First-principles data

r2SCAN+rVV10 run on V₃B₄ (001)/InGaAs₂ (001) [zincblende (100)] junction finished: shortest interfacial contact distance = 2.30 Å, interface dipole = -0.299 eV
r2SCAN+rVV10 with HSE06 band edges run on Ba₃P₄ (110) grown on GaSb (100) finished: hole barrier from Ba₃P₄ into GaSb = -1.17 eV, electron barrier from GaSb into Ba₃P₄ = -0.710 eV
r2SCAN+rVV10 run on Ba₂ZnO₃ (001)/Rb₂HgO₂ (001) junction finished: interface separation energy = 0.551 J m-2, shortest interfacial contact distance = 2.62 Å, interface dipole = 2.16 eV
r2SCAN+rVV10 run on R-3m Ba2NF(10-14) on I41/a BaWO4(001) finished: interface separation energy = 0.656 J m-2, shortest interfacial contact distance = 2.72 Å, interface dipole = -0.934 eV
r²SCAN run on ruthenium silicide RuSi₂ in Cmce, #64 finished: density = 6.25 g cm⁻³, energy above the convex hull of competing phases = -47 meV per atom, cohesive energy = 5.78 eV/atom
an optimally tuned hybrid (PBE-based, with a spin-orbit correction) run on CsSO₃F in P2₁/c, #14 finished: calculated smallest vertical gap minus fundamental gap at the optimally tuned hybrid level = 0.00 eV
HSE06 + SOC run on GaSb/AlGaSb (Al fraction 0.0625), coherently strained to (001)-oriented In₀.₃₇₅Ga₀.₆₂₅Sb finished: electron barrier from GaSb into Al₀.₀₆₂₅Ga₀.₉₃₇₅Sb = 0.0236 eV, hole barrier from GaSb into Al₀.₀₆₂₅Ga₀.₉₃₇₅Sb = 0.0312 eV, calculated bandgap of GaSb = 0.239 eV, calculated bandgap of Al₀.₀₆₂₅Ga₀.₉₃₇₅Sb = 0.294 eV
r2SCAN+rVV10 run on P63/mmc Hf(10-10) on P-3m1 La2O2S(01-11) finished: shortest interfacial contact distance = 2.08 Å, interface dipole = 1.97 eV
r2SCAN+rVV10 run on ZrSi₂ (010)/ScGe (001) junction, coincidence cell 3 finished: interface separation energy = 2.45 J m-2, shortest interfacial contact distance = 2.68 Å, contact potential difference Φ(ZrSi₂) − Φ(ScGe) = 0.534 eV
r2SCAN+rVV10 with HSE06 band edges run on P4/mcc NbTe4(110) on Pnma Ca3SiO(100) (remark: this method failed a lab check: a barrier's change between two metals on one substrate) finished: electron injection barrier = 0.817 eV, hole injection barrier = -0.264 eV
r2SCAN+rVV10 run on P4/mmm FePd(101) on P21/c Pt5Se4(001), fit 2 finished: interface separation energy = 2.14 J m-2, shortest interfacial contact distance = 2.45 Å, contact potential difference Φ(FePd) − Φ(Pt₅Se₄) = -0.606 eV
r2SCAN+rVV10 run on TiN(001) on ZrO2-ended BaZrO3(001) (cubic perovskite structure) (remark: this method failed a lab check: a work of adhesion's change between two substrates) finished: work of interfacial separation per unit area = 0.900 J m-2, work of adhesion (capped at twice the metal surface energy) = 0.902 J m-2, contact angle = 120 deg
r2SCAN+rVV10 run on Ag(111) on TaN(001) (rock salt structure) finished: interfacial separation = 2.64 Å
r2SCAN+rVV10 with HSE06 band edges run on hexagonal MoS₂ (0001) grown on BaMg₂Sb₂ (0001) finished: hole barrier from MoS₂ into BaMg₂Sb₂ = -1.21 eV, electron barrier from BaMg₂Sb₂ into MoS₂ = -0.930 eV
evGW0 run on Ga₂(HPO₃)₃ in P6₃/m, #176 finished: calculated electronic band gap = 9.56 eV
r2SCAN+rVV10 run on FePd (101)/Ag₄SiO₄ (110) junction (remark: this method failed a lab check: work of separation) finished: interface separation energy = 2.22 J m-2
r2SCAN+rVV10 run on RuAl₂ (001)/AlF₃ (0001) junction finished: interface separation energy = 0.968 J m-2, shortest interfacial contact distance = 1.85 Å, interface dipole = -2.74 eV
HSE06 + SOC run on AlGaAs (Al fraction 0.0625)/Ge, coherently strained to (110)-oriented GaAs finished: hole barrier from Al₀.₀₆₂₅Ga₀.₉₃₇₅As into Ge = -0.628 eV, calculated bandgap of Al₀.₀₆₂₅Ga₀.₉₃₇₅As = 1.38 eV, calculated bandgap of Ge = 0.711 eV
r2SCAN+rVV10 with HSE06 band edges run on Sm₂O₂S (011̄1) contacted by Mg (101̄1) (remark: this method failed a lab check: a barrier's change between two metals on one substrate; 4f levels left out) finished: electron injection barrier = 1.02 eV, hole injection barrier = 2.92 eV
r2SCAN+rVV10 run on Au (111)/Ti₂AlN (0001) junction finished: interface separation energy = 4.90 J m-2, shortest interfacial contact distance = 2.76 Å, contact potential difference Φ(Au) − Φ(Ti₂AlN) = 0.268 eV
r²SCAN run on ZrOsGe in P-62m finished: magnetic moment = 0.00 μB/atom
r2SCAN+rVV10 run on Ta₂C (011̄1)/Ta₂N (112̄1̄) junction finished: interface separation energy = 5.59 J m-2, shortest interfacial contact distance = 2.16 Å, contact potential difference Φ(Ta₂C) − Φ(Ta₂N) = 0.248 eV
r2SCAN+rVV10 run on ErMg (100)/TiGe₂ (010) junction finished: interface separation energy = 2.83 J m-2, shortest interfacial contact distance = 2.75 Å, contact potential difference Φ(ErMg) − Φ(TiGe₂) = -1.55 eV
r2SCAN+rVV10 with HSE06 band edges run on CsAu (110) grown on HfS₃ (001) finished: hole barrier from CsAu into HfS₃ = 2.36 eV, electron barrier from HfS₃ into CsAu = 1.49 eV